| compound | system | functional | remark | highest temperature of the ALD window, scanned from 50 to 400 °C [°C] |
|---|---|---|---|---|
| thermal Rh ALD recipe on Rh(111) with a Rh(C5H5)(COD) dose, then a dose of O₃, then one of H₂ | doses: 10 Pa for 2 s then 100 Pa for 10 s then 100 Pa for 10 s, with 5 s purges, cod: 1,5-cyclooctadiene | a mean-field microkinetic model on r2SCAN+rVV10//rev-vdW-DF2 (worse than guessing on published processes) | this model missed its lab check; the model has no sink for the precursor's carbon, so any that stays limits growth; no sign that the precursor is stable; the slab's lower magnetic state isn't used | 400 |
| thermal ALD of Ru on Ru(0001) from Ru(Me-amd)2(CO)2, then HI, then H2 | doses: 10 Pa for 2 s then 100 Pa for 10 s then 100 Pa for 10 s, with 5 s purges, Me-amd: N,N'-dimethylacetamidinate | a mean-field microkinetic model on r2SCAN+rVV10//rev-vdW-DF2 (worse than guessing on published processes) | this model missed its lab check; the model has no sink for the precursor's carbon, so any that stays limits growth; no sign that the precursor is stable | 400 |
| thermal ALD of Mo on Mo(110) from MoH2(EtCp)2, then O2, then NH3 | doses: 10 Pa for 2 s then 100 Pa for 10 s then 100 Pa for 10 s, with 5 s purges | a mean-field microkinetic model on RPBE//rev-vdW-DF2 (worse than guessing on published processes) | this model missed its lab check; the precursor already loosens a ligand as it lands; the model has no sink for the precursor's carbon, so any that stays limits growth; no sign that the precursor is stable; saturation is unsure, as dense layers rebuild the surface | 225 |
| thermal ALD of RhSi on silicon-terminated RhSi(011) (MnP structure type, b < a < c) with Rh(CH₂CHCH₂)(CO)₂ as the precursor followed by Si₂H₆ as the co-reactant | doses: 10 Pa for 2 s then 100 Pa for 10 s, with 5 s purges | a mean-field microkinetic model on RPBE//rev-vdW-DF2 (worse than guessing on published processes) | this model missed its lab check; growth from the precursor alone may be false; the model has no sink for the precursor's carbon, so any that stays limits growth; no sign that the precursor is stable | 250 |
| thermal Ir ALD process (precursor: Ir(C2H4)2(C5H5), reactants: O₃ then H₂, substrate: Ir(111)) | doses: 10 Pa for 2 s then 100 Pa for 10 s then 100 Pa for 10 s, with 5 s purges | a mean-field microkinetic model on optB88-vdW//rev-vdW-DF2 (worse than guessing on published processes) | this model missed its lab check; the model has no sink for the precursor's carbon, so any that stays limits growth; no sign that the precursor is stable; near this end, the outcome rests on a by-product's vapour pressure, which is very unsure | 375 |
| thermal atomic layer deposition of PtSi from sequential PtCl₂(CO)₂ and SiH₄ pulses on the silicon-terminated PtSi(011) surface (lattice parameters b < a < c) | doses: 10 Pa for 2 s then 100 Pa for 10 s, with 5 s purges | a mean-field microkinetic model on RPBE//rev-vdW-DF2 (worse than guessing on published processes) | this model missed its lab check; growth from the precursor alone may be false; the model has no sink for the precursor's carbon, so any that stays limits growth; no sign that the precursor is stable; some by-products' volatility is assumed; saturation is unsure, as dense layers rebuild the surface | 325 |
| thermal atomic layer deposition of WSi₂ from WBr₅ followed by Si₂H₆ on the Si-terminated (112) surface of tetragonal WSi₂ | doses: 10 Pa for 2 s then 100 Pa for 10 s, with 5 s purges | a mean-field microkinetic model on optB88-vdW//rev-vdW-DF2 (worse than guessing on published processes) | this model missed its lab check; growth from the precursor alone may be false; some by-products' volatility is assumed; saturation is unsure, as dense layers rebuild the surface; a dose's limit may be the assumed depth at some temperatures | 375 |
| thermal AB-cycle ALD of NbSi₂ (A = NbI₅, B = Si₃H₈) on Si-terminated NbSi₂(10-12) | doses: 10 Pa for 2 s then 100 Pa for 10 s, with 5 s purges | a mean-field microkinetic model on optB88-vdW//rev-vdW-DF2 (worse than guessing on published processes) | this model missed its lab check; saturation is unsure, as dense layers rebuild the surface; a dose's limit may be the assumed depth at some temperatures; near this end, the outcome rests on a by-product's vapour pressure, which is very unsure | 175 |